crystal, case, functional, Pd-Cl distance (center to ligand) [Å], Pd-N distance (center to ligand) [Å], Cl-Pd-Cl angle [degrees], smallest Cl-Pd-N angle [degrees], largest Cl-Pd-N angle [degrees], N-Pd-N angle [degrees]
gaseous PdCl2(tmeda)⁺, "doublet, cation of: dichloro(tetramethylethylenediamine)palladium", ωB97X-D3(BJ), 2.301, 2.049, 67, 103, 170, 86